DFT results

formula & symmetry & case & functional & remark & result \\
\hline
GaAlPAs & #25 & 3/3 SL & PBEsol & - & mean electron mass 0.30 electron masses \\
Mg2CdP2 & P-4m2 & - & PBEsol & - & volume 19.4 Å³ per atom \\
Zr₃CN & #148 & - & LDA & - & energy of formation -1.24 eV per atom \\
Sn₄S₂SeTe & #6 & - & LDA & doubtful: it includes the strain energy of another functional's geometry & energy of formation -0.41 eV per atom \\
VAsBr & - & 2D form & PBE+D3(BJ) & doubtful & electron affinity 3.96 eV \\
WMoTi₂Se₈ & #187 & 2/2 SL & r2SCAN+D3(BJ) & - & volume 21.2 Å³ per atom \\
Ga₂AgLiO₄ & #156 & 2/2 SL & PBEsol & - & volume 12.0 Å³ per atom \\
LiNaSb₂Se₄ & #25 & 1/1 SL & r2SCAN & doubtful: the gap is so narrow that the bands may be inverted & mean electron mass 0.06 electron masses \\
Sn₂CdMnN₂P₂ & #156 & 1/1 SL & PET-OMat-S (machine-learned potential) & - & energy of formation 0.24 eV per atom \\
GaInPAs & #25 & - & PBE & - & volume 25.0 Å³ per atom \\
CuAu-ordered GaInSb₂ & - & 1/1 SL & optB86b-vdW & doubtful & shear modulus (Hill average) 21.62 GPa; Young's modulus (Hill average) 55.63 GPa; Poisson's ratio (Hill average) 0.287; Vickers hardness (empirical estimate) 3.265 GPa; longitudinal speed of sound in a polycrystal 3.628 km/s; transverse speed of sound in a polycrystal 1.984 km/s \\
Cd4Zn2Se3S3 & Pm & 1 + 1 superlattice & PBEsol & - & mean distance from S to its 4 nearest neighbours 2.476 Å; mean distance from Se to its 4 nearest neighbours 2.561 Å \\
InBAl₂Sb₂As₂ & #25 & - & PBEsol & - & energy of formation 0.04 eV per atom \\
SnTiO₄ & #65 & 1/1 SL & PBEsol & - & mean distance from Sn to its 6 nearest neighbours 2.061 Å \\
PtSe₂ & - & 2D form, bilayer, parallel stacking, Se above subsurface Se & PW91 & - & ionization potential 4.85 eV \\
Al₄Ni₃CoSi₄ & #8 & 2/2 SL & MACE-MPA-0 (machine-learned potential) & - & elastic Debye temperature 414.5 K \\
Bi₂LiNaTe₄ & #51 & 2/2 SL & RPBE+D3 & doubtful: differences from other cells or methods may come from unequal k-meshes, smearings or other settings & computed band gap 0.37 eV \\
rock salt CsBr & #225 & - & PBE & doubtful & hole mass (harmonic mean over directions) 1.667 m_e \\
Sn₂NiFeTi₂ & #115 & 2/2 SL & LDA & - & density of states within about 0.4 eV of the Fermi level 0.961 states/eV per atom; spin polarisation near the Fermi level -29.13 %; largest spin moment on one atom 1.163 μB \\
Ru2IrNi & I4/mmm & - & LDA & doubtful: it includes the strain energy of another functional's geometry & energy of formation 0.13 eV per atom \\
TiZnCSe & #25 & - & PET-MAD-S 1.6 (machine-learned potential) & - & energy of formation -0.35 eV per atom \\
Hf2N2IBr & - & sheet, two layers, turned 180°, I over Hf & LDA & doubtful & electron affinity 5.01 eV \\
PtTe & - & sheet, two layers, turned 180°, Te over Te & r2SCAN & - & density of states within about 0.2 eV of the Fermi level 0.446 states/eV per atom \\
NbTiC & #156 & - & PET-OMat-S (machine-learned potential) & - & elastic constant C44 33.36 GPa; highest zone-centre vibration of the computed cell 601.0 cm⁻¹; Poisson's ratio (Hill average) 0.343; longitudinal speed of sound in a polycrystal 6.309 km/s; transverse speed of sound in a polycrystal 3.084 km/s; elastic Debye temperature 430.4 K \\